Calculations on zirconium germanate [I4_1/a] with PBE yield a theoretical E_g of 3.64 eV.